Computed values

Within r2SCAN+U, NiCrVO5 (C2/c, monoclinic) is found to have a current spin polarization along the optimal direction of 0.0 %, a largest altermagnetic splitting between spin-up and spin-down bands of 0.00 eV, an average AM spin splitting of 0.000 eV and an energy gain of the most stable altermagnetic configuration over the lowest non-altermagnetic one of -2.2 meV per magnetic atom.